| compound | case | theory | remark | result |
|---|---|---|---|---|
| TaF5 + HCl → TaClF4 + HF (gas-phase protonolysis) | - | ωB97X-D3(BJ) | - | activation entropy at 298 K and 1 bar (from separated reactants, singlet path) -140.4 J/(mol K); zero-point contribution to the activation enthalpy (from separated reactants, singlet path) 1.0 kJ/mol |
| gas-phase abstraction Ru(cymene)(chd) + H → Ru(cyclo[C(C(CH3)2)CHCHC(CH3)CHCH])(chd) + H2 | chd: 1,3-cyclohexadiene, cymene: p-cymene | ωB97X-D3(BJ) | - | activation entropy at 298 K and 1 bar (from separated reactants, doublet path) -96.3 J/(mol K); zero-point contribution to the activation enthalpy (from separated reactants, doublet path) -7.0 kJ/mol |
| the gas-phase protolysis MoOCl4 + H2O2 → MoO(OOH)Cl3 + HCl | - | ωB97X-D3(BJ) | - | activation entropy at 298 K and 1 bar (from separated reactants, singlet path) -165.4 J/(mol K); zero-point contribution to the activation enthalpy (from separated reactants, singlet path) -8.0 kJ/mol |
| MoOCl4 + Zn(C2H5)2 → MoO(C2H5)Cl3 + Zn(C2H5)Cl (gas-phase ligand exchange) | - | ωB97X-D3(BJ) (ωB97X-V for some structures) | - | activation entropy at 298 K and 1 bar (from separated reactants, singlet path) -182.4 J/(mol K); zero-point contribution to the activation enthalpy (from separated reactants, singlet path) 1.0 kJ/mol |
| gas-phase reaction Hf(CH3O)3Cp + cyclo[CH2SiH2CH2SiH2] → Hf(CH2SiH2CH2SiH2(cyclo[CHCHCHCHCH]))(CH3O)3 | second reactant: a molecular model of a carbosilane ring of two Si; surface modeled: a low-k organosilicate | ωB97X-D3(BJ) | another of the model's groups binds in the highest saddle, which may lie too low | activation entropy at 298 K and 1 bar (from separated reactants, singlet path) -199.4 J/(mol K); zero-point contribution to the activation enthalpy (from separated reactants, singlet path) 4.9 kJ/mol |
| the gas-phase abstraction TiF4 + H → TiF3 + HF | - | ωB97X-D3(BJ) | - | activation entropy at 298 K and 1 bar (from separated reactants, doublet path) -76.7 J/(mol K); zero-point contribution to the activation enthalpy (from separated reactants, doublet path) 8.1 kJ/mol |
| gas-phase reaction HfCpCl3 + SiH3NHSiH3 → Hf(N(SiH3)2)Cl3 + CpH | second reactant: a molecular model of an imide bridge; surface modeled: silicon nitride | ωB97X-D3(BJ) | another of the model's groups binds in the highest saddle, which may lie too low | activation entropy at 298 K and 1 bar (from separated reactants, singlet path) -211.7 J/(mol K); zero-point contribution to the activation enthalpy (from separated reactants, singlet path) -8.5 kJ/mol |
| the gas-phase protolysis TaCl5 + CH3OH → Ta(CH3O)Cl4 + HCl | - | ωB97X-D3(BJ) | - | activation entropy at 298 K and 1 bar (from separated reactants, singlet path) -155.1 J/(mol K); zero-point contribution to the activation enthalpy (from separated reactants, singlet path) -8.7 kJ/mol |
| the gas-phase abstraction SiH3N(CH3)2 + CH3 → SiH2N(CH3)2 + CH4 | - | ωB97X-D3(BJ) | - | activation entropy at 298 K and 1 bar (from separated reactants, doublet path) -118.1 J/(mol K); zero-point contribution to the activation enthalpy (from separated reactants, doublet path) 0.4 kJ/mol |
| gas-phase ligand exchange via proton transfer WCl5 + (CH3)2NNH2 → W(CH3N(CH3)NH)Cl4 + HCl | - | ωB97X-D3(BJ) | - | activation entropy at 298 K and 1 bar (from separated reactants, doublet path) -193.0 J/(mol K); zero-point contribution to the activation enthalpy (from separated reactants, doublet path) -6.0 kJ/mol |
| gas-phase reaction CH3C(O)OH + Si(NH2)(OSiH3)3 → NH3 + Si(OSiH3)3(OC(O)(CH3)) | second reactant: a molecular model of an amino group on oxide; surface modeled: silicon oxynitride | ωB97X-D3(BJ) | - | activation entropy at 298 K and 1 bar (from separated reactants, singlet path) -222.6 J/(mol K); zero-point contribution to the activation enthalpy (from separated reactants, singlet path) 5.1 kJ/mol |
| gas-phase reaction HfCpCl3 + Si(CH3)(OSiH3)3 → Hf(CH3)CpCl2 + SiCl(OSiH3)3 | second reactant: a molecular model of a methyl; surface modeled: a low-k organosilicate | ωB97X-D3(BJ) | another of the model's groups binds in the highest saddle, which may lie too low | activation entropy at 298 K and 1 bar (from separated reactants, singlet path) -251.7 J/(mol K); zero-point contribution to the activation enthalpy (from separated reactants, singlet path) 7.4 kJ/mol |
| SnCl4 + Zn(C2H5)2 → Sn(C2H5)Cl3 + Zn(C2H5)Cl (gas-phase ligand exchange) | - | ωB97X-D3(BJ) | - | activation entropy at 298 K and 1 bar (from separated reactants, singlet path) -180.9 J/(mol K); zero-point contribution to the activation enthalpy (from separated reactants, singlet path) 3.5 kJ/mol |
| gas-phase reaction Ti(N(CH3)2)4 + Si(OH)(NH2)3 → Ti(OSi(NH2)3)(N(CH3)2)3 + HN(CH3)2 | second reactant: a molecular model of a silanol on nitride; surface modeled: silicon nitride | ωB97X-D3(BJ) | - | activation entropy at 298 K and 1 bar (from separated reactants, singlet path) -217.1 J/(mol K); zero-point contribution to the activation enthalpy (from separated reactants, singlet path) 2.0 kJ/mol |
| WCl6 + Al(C2H5)3 → W(C2H5)Cl5 + Al(C2H5)2Cl (gas-phase ligand exchange) | - | ωB97X-D3(BJ) | - | activation entropy at 298 K and 1 bar (from separated reactants, singlet path) -204.9 J/(mol K); zero-point contribution to the activation enthalpy (from separated reactants, singlet path) 9.9 kJ/mol |
| the gas-phase reaction Al(CH3CH(CH3)O)(CH3)2 + Si(OCH3)(OSiH3)3 → Al(OSi(OSiH3)3)(CH3)2 + CH3CH(CH3)OCH3 | second reactant: a molecular model of a methoxy group; surface modeled: silica | ωB97X-D3(BJ) | - | activation entropy at 298 K and 1 bar (from separated reactants, singlet path) -253.0 J/(mol K); zero-point contribution to the activation enthalpy (from separated reactants, singlet path) 2.4 kJ/mol |